- monoclinic CrICl (C2/c): r2SCAN+U volume 29.7 Å³ per atom
- InNb2CTe2 (P-3m1): DFT-r2SCAN bulk modulus 57 GPa
- tetragonal Sc₂LiSi₂ (P4/mbm): DFT-PBE theoretical band gap 0.00 eV
- tetragonal TaFeRa₂O₆ (P4/mmm): PBE+U largest atomic moment 3.67 μB, magnetisation 0.00 T, lead of parallel spins over the best other order -307 meV per magnetic atom
- GdNiBi (F-43m): DFT-PBE density 10.10 g/cm³, energy above competing phases -51 meV/atom, cohesive energy 4.34 eV/atom
- szomolnokite (FeSO₄·H₂O) (C2/c), element: Fe: r2SCAN+U+V mean U by linear response in r2SCAN 7.02 eV, mean V to the ligands by linear response in r2SCAN 1.07 eV
- triclinic MoWCaO₇ (P1): DFT-r2SCAN bulk modulus 50 GPa
- orthorhombic HgCuPS₄ (Pna2₁): DD-r2SCANH with spin-orbit coupling theoretical band gap 2.00 eV
- NiSiO3 (R-3): DFT-r2SCAN volume 8.7 Å³ per atom
- rhombohedral BiCsO₃ (R-3): DFT-HSE06 theoretical band gap 2.41 eV
- orthorhombic NaPS₃ (C222₁): DFT-r2SCAN volume 24.0 Å³ per atom
- monoclinic FeHg₂Ca₂O₅ (C2/m): r2SCAN+U volume 15.7 Å³ per atom